DFT results

6H-SiC (P63mc), started as P63mc (form 2)
functional: SevenNet-0+D3(BJ) (machine-learned potential)
ΔE relative to R3m: -0.36 meV/atom

ZnS (P6<sub>3</sub>/mmc, #194)
functional: PBEsol+D3(BJ)
remark: doubtful: it includes the strain energy of another functional's geometry
ΔE relative to R3m: 243.5 meV/atom

tetragonal TiBaO<sub>3</sub>
functional: MACE-MPA-0 (machine-learned potential)
ΔE relative to R3m: 3.64 meV/atom

GeSe (F-43m, #216)
functional: r²SCAN
ΔE relative to R3m: 315.4 meV/atom